Calculated properties

Q: What does WC give for NiMo (space group Pmma, no. 51) (remark: doubtful: it includes the strain energy of another functional's geometry)?
A: The enthalpy of formation is 0.0 eV per atom.

Q: What does r2SCAN+D4 give for GaCuLi2F6 (space group C2/m, no. 12)?
A: The enthalpy of formation is -2.6 eV per atom.

Task: estimate the rVV10 result for MoWS2Se2 (space group P-6m2, no. 187).
Answer: enthalpy of formation -0.7 eV per atom

Task: estimate the DFT-LDA result for Au8VNb (space group Cmmm, no. 65) (remark: doubtful: it includes the strain energy of another functional's geometry).
Answer: enthalpy of formation 0.0 eV per atom

Task: estimate the PET-MAD-S 1.6 (machine-learned potential) result for Sr2PbS3 (space group P-3m1).
Answer: enthalpy of formation -1.9 eV per atom

Q: What does r2SCAN meta-GGA give for WPbO5 (space group Cm, no. 8)?
A: The enthalpy of formation is -1.6 eV per atom.

Task: estimate the optB88-vdW result for Zn4CdS2Te3 (space group R3m, no. 160).
Answer: enthalpy of formation -0.6 eV per atom

Q: What does RPA@r2SCAN give for SnRhZrLi (space group F-43m, no. 216)?
A: The enthalpy of formation is -0.8 eV per atom.